Task: estimate the HSE06 on r2SCAN geometries result for an O atom (bonded to 2 In, 1 Ga and 1 Zn; 3.77 Å from the defect) at an O vacancy holding two H (charge 0; as two H on metals; the missing O was bonded to 1 In, 1 Ga and 2 Zn; nearest metals Ga at 1.9 Å, Zn at 2.2 Å, In at 2.4 Å, Zn at 2.5 Å and Ga at 3.5 Å) in a-InGaZnO4 cooled at a rate of 3 × 10¹² K/s (remark: such values missed their lab check; a learned potential made the glass).
Answer: C_Q(¹⁷O) -2.81 MHz

Q: What does r2SCAN with semicore states give for an O atom (bonded to 3 In and 1 Ga at 1.92 to 2.28 Å) in amorphous In-Ga-Zn oxide (In:Ga:Zn = 1:2:1) (defect-free, quenched sample 1) (remark: such values missed their lab check; a learned potential made the glass)?
A: The C_Q(¹⁷O) is -2.64 MHz.

Task: estimate the LAK on r2SCAN geometries result for an O atom (bonded to 1 In, 1 Ga and 1 Zn at 1.81 to 2.14 Å) in amorphous In-Ga-Zn oxide (In:Ga:Zn = 1:1:4) (defect-free, quenched sample 3) (remark: such values missed their lab check; a learned potential made the glass).
Answer: C_Q(¹⁷O) 4.72 MHz

Task: estimate the HSE06 on r2SCAN geometries result for an O atom (bonded to 3 In; to 4 In without the defect; 2.39 Å from the defect) at an O vacancy (charge +2; the missing O was bonded to 2 In, 1 Ga and 1 Zn; nearest metals In at 2.4 Å, In at 2.5 Å, Zn at 2.6 Å, Ga at 2.8 Å and Zn at 2.9 Å) in amorphous In-Ga-Zn oxide (In:Ga:Zn = 2:1:3) (remark: such values missed their lab check; a learned potential made the glass).
Answer: C_Q(¹⁷O) 5.20 MHz

Q: What does HSE06 on r2SCAN geometries give for an O atom (bonded to 3 In and 1 Zn; 3.40 Å from the defect) at interstitial H (charge +1; as a hydroxyl; nearest metals In at 2.6 Å, In at 2.6 Å, In at 3.0 Å, Ga at 3.2 Å and In at 3.8 Å) in amorphous In-Ga-Zn-O (In:Ga:Zn = 3:1:1) (remark: such values missed their lab check; a learned potential made the glass)?
A: The C_Q(¹⁷O) is 3.77 MHz.

Task: estimate the r²SCAN result for an O atom (bonded to 2 Ga and 2 Zn; 3.88 Å from the defect) at interstitial H (charge -1; as a hydroxyl; nearest metals Ga at 2.4 Å, Zn at 2.6 Å, In at 2.9 Å, Zn at 3.0 Å and Zn at 3.0 Å) in amorphous In-Ga-Zn-O (In:Ga:Zn = 1:3:2) (remark: such values missed their lab check; a learned potential made the glass; metals trap two of the electrons, and in HSE06 such forms are almost never as stable as charge +1; includes a lasting rearrangement of the glass).
Answer: C_Q(¹⁷O) 3.45 MHz and EFG tensor asymmetry 0.41

Q: What does HSE06 on r2SCAN geometries give for an O atom (bonded to 2 In and 1 Ga; to 1 In and 2 Ga without the defect; 3.39 Å from the defect) at interstitial H (charge -1; as a hydroxyl; nearest metals Ga at 2.4 Å, Ga at 2.4 Å, Ga at 2.6 Å, In at 2.9 Å and In at 3.1 Å) in amorphous In-Ga oxide (In:Ga = 1:1) (remark: such values missed their lab check; a learned potential made the glass; it may ionize in a larger cell; metals trap two of the electrons, and in HSE06 such forms are almost never as stable as charge +1; includes a lasting rearrangement of the glass)?
A: The C_Q(¹⁷O) is 4.57 MHz.

Task: estimate the LAK on r2SCAN geometries result for an O atom (bonded to 1 In and 2 Ga; 3.20 Å from the defect) at an O vacancy (charge 0; the missing O was bonded to 2 In and 1 Ga; nearest metals Ga at 1.6 Å, In at 2.0 Å, In at 2.6 Å, In at 2.9 Å and In at 3.7 Å) in amorphous In-Ga oxide (In:Ga = 3:1) (remark: such values missed their lab check; a learned potential made the glass).
Answer: C_Q(¹⁷O) 3.62 MHz

Q: What does r²SCAN give for an O atom (bonded to 3 In and 1 Zn; to 2 In and 1 Zn without the defect; 2.54 Å from the defect) at interstitial H (charge -1; as H on metal; nearest metals Zn at 1.6 Å, In at 2.0 Å, In at 2.4 Å, Zn at 2.8 Å and Ga at 3.7 Å) in amorphous In-Ga-Zn oxide (In:Ga:Zn = 2:1:1) (remark: such values missed their lab check; a learned potential made the glass; usually not the lowest form at this charge; includes a lasting rearrangement of the glass)?
A: The C_Q(¹⁷O) is 3.36 MHz and the EFG tensor asymmetry is 0.65.

Task: estimate the HSE06 on r2SCAN geometries result for an O atom (bonded to 2 In and 2 Zn; 2.92 Å from the defect) at an O vacancy holding two H (charge +2; as one H on metal and a hydroxyl; the missing O was bonded to 1 In and 3 Zn; nearest metals Zn at 2.0 Å, Zn at 2.0 Å, In at 2.1 Å, Zn at 2.4 Å and Zn at 3.6 Å) in amorphous In-Ga-Zn-O (In:Ga:Zn = 1:1:2) (remark: such values missed their lab check; a learned potential made the glass).
Answer: C_Q(¹⁷O) -3.59 MHz

Task: estimate the r2SCAN with semicore states result for an O atom (bonded to 2 In and 2 Zn at 1.86 to 2.35 Å) in amorphous In-Ga-Zn-O (In:Ga:Zn = 3:1:2) (defect-free, melt-quenched sample 3) (remark: such values missed their lab check; a learned potential made the glass).
Answer: C_Q(¹⁷O) -3.16 MHz

Q: What does LAK on r2SCAN geometries give for an O atom (bonded to 1 Ga and 3 Zn at 1.87 to 2.43 Å) in amorphous In-Ga-Zn-O (In:Ga:Zn = 1:3:6) (defect-free, melt-quenched sample 3) (remark: such values missed their lab check; a learned potential made the glass)?
A: The C_Q(¹⁷O) is 3.35 MHz.